LAK on r²SCAN geometries predicts that the metal with the most spin at an O vacancy (charge +1) in amorphous Ga-Zn oxide (Ga:Zn = 5:1) (remark: not checked against measurements; a learned potential made the glass; the isotropic part lacks core polarization; such forms are almost never the stable ones; some sites may ionize in a larger cell; some sites aren't minima in HSE06) has an isotropic ⁶⁹Ga hyperfine coupling (mean over 32 sites where that is Ga) of 2402 MHz, an isotropic ⁶⁹Ga hyperfine coupling (lowest of 32 sites where that is Ga) of 661 MHz, an isotropic ⁶⁹Ga hyperfine coupling (highest of 32 sites where that is Ga) of 4417 MHz, a scatter (1σ) of the isotropic ⁶⁹Ga hyperfine coupling (over 32 sites where that is Ga) of 1036 MHz and an isotropic ⁶⁹Ga hyperfine coupling (mean over the 25 sites where it's bonded to 3 O) of 2514 MHz.